Computed values

RbH2BrF8 (C2/m); r²SCAN; number of electrons in occupied 2p states per F atom 5.5; DOS-weighted average of E − E_VBM over occupied F 2p states -2.84 eV